formula & symmetry & theory & result \\
\hline
RhPdPt2 & P4/mmm, #123 & r2SCAN & average Bader volume of Rh 13.3 Å^3; average Bader volume of Pd 14.2 Å^3; average Bader volume of Pt 16.0 Å^3 \\
Li4Hf3S8 & R-3m, #166 & r2SCAN & energy above the ground-state hull 33 meV atom⁻¹; cohesive energy of the solid 4.99 eV/atom; crystallographic density Dx 4.52 g/cm³; DFT+SOC formation energy -1.717 eV/atom \\
CoNi5Ir6 & Immm, #71 & r2SCAN & average cobalt spin moment with its induced spin polarisation included 1.9 μ_B \\
YZrGa & P4/nmm, #129 & r2SCAN & calculated electronic band gap 0.00 eV \\
CaLa4Al2 & R-3m, #166 & r2SCAN & La 5d electron count per atom (filled states) 2.4; centroid of the occupied La 5d PDOS (EF = 0) -1.21 eV; La 4f electron count per atom (filled states) 0.1; centroid of the occupied La 4f PDOS (EF = 0) -0.85 eV; Al 3p electron count per atom (filled states) 2.3; centroid of the occupied Al 3p PDOS (EF = 0) -1.30 eV \\
La5AuGa4 & P4/mmm, #123 & r2SCAN & average Bader volume of La 24.4 Å^3; average Bader volume of Au 31.2 Å^3; average Bader volume of Ga 28.8 Å^3 \\
C15 TbMn2 & Fd-3m, #227 & r2SCAN & mean net atomic charge of Tb from Bader analysis 1.22 e; mean net atomic charge of Mn from Bader analysis -0.61 e \\
Mn2RuIr9 & P4/mmm, #123 & r2SCAN & partial DOS of Mn 3d states at EF per eV and Mn atom 0.49; partial DOS of Ru 4d states at EF per eV and Ru atom 0.78; partial DOS of Ir 5d states at EF per eV and Ir atom 0.75 \\